Si0.5Ge0.5(100)-(2×1), with one H on each dimer atom, then modified (added HCl: 2.4 per nm²), recoil ejection of H from the surface, kick along the outward normal to the H atom, which has 1 H-Ge bond to the surface and lies 1.84 Å below the highest atom, 1.22 nm² cell at 0 K | DFT-r2SCAN | initial length of the H–Ge bond to the surface 1.54 Å | QTAIM charge of the kicked H atom prior to the kick -0.27 e